Calculated properties

When cubic In2MnZnF6 (Fm-3m) (+2% (110) biaxial strain) is calculated with OFR2, the maximum spin magnetic moment on a single atom is 4.570 μ_B. When tetragonal Ga3BN2P2 (P-4m2) is calculated with r2SCAN (remark: without LO-TO splitting), the highest optical phonon frequency at Γ is 719 1/cm. We ran evGW0@r2SCAN on Cu2CdSiSeTe3 (Cm) and found that its theoretical direct band gap is 0.915 eV. We ran LDA (VWN) on tetragonal Ta3Sc2Zn (P4/mmm) and found that its DOS within ~0.2 eV of E_F is 1.036 states/eV per atom. We ran mBEEF on monoclinic ZrTi2SnS8 (P2/m) (remark: doubtful: it includes the strain energy of another functional's geometry) and found that its E_f is -1.17 eV atom⁻¹. We ran BEEF-vdW on Co3Al2Si (P4/mmm) and found that its atomic volume is 11.4 Å^3/atom. We ran HSE06 on CaAlSbO (P63mc) and found that its theoretical direct band gap is 2.082 eV. We ran PBEsol on orthorhombic Rh2PtCu3 (Amm2) (shear strain of +2.25% between the [100] and [010] directions) and found that its DOS within ~0.2 eV of E_F is 1.165 states/eV per atom, its strain energy is 2.122 meV per atom and its shear stress is 2.392 GPa. When ScAgOSe (P4/nmm) is calculated with PBEsol, the E_f is -1.82 eV atom⁻¹. We ran r2SCAN on monoclinic CsKGe2F6 (Pm) and found that its average distance from K to its 8 nearest neighbors is 2.939 Å and its average distance from Cs to its 8 nearest neighbors is 3.082 Å. We ran OFR2 on hexagonal tantalum diarsenide (P6_422) and found that its atomic volume is 16.6 Å^3/atom. We ran PBEsol on orthorhombic LaYRhPd (Amm2) and found that its minimum optical phonon frequency ω_min at the Γ point (imaginary modes negative) is 75.38 1/cm. We ran MS1 on monoclinic AlInGaBAs4 (Pm) (remark: doubtful) and found that its directionally averaged hole effective mass (harmonic mean) is 0.155 m_e. We ran r2SCAN+D3(BJ) on rhombohedral Y2CBr2 (R-3m) (shear strain of +3.6% between the [11-20] and [0001] directions) (remark: without LO-TO splitting) and found that its highest optical phonon frequency at Γ is 516 1/cm. We ran r2SCAN on orthorhombic Hf2ZrAl3 (Cmmm) and found that its minimum optical phonon frequency ω_min at the Γ point (imaginary modes negative) is 129.3 1/cm. When monoclinic Ba3CaZn4Ge4 (C2/m) is calculated with PET-OMat-S (machine-learned potential), the transverse wave speed c_T in a polycrystalline solid is 2.259 km s⁻¹ and the Θ_D (elastic) is 248.4 K.